Task: estimate the HLE16 result for Cu2CoI4 [Fmm2] (+2.25% biaxial strain in the (001) plane).
Answer: largest spin moment on one atom 2.276 μB and median energy of the optical transitions 5.171 eV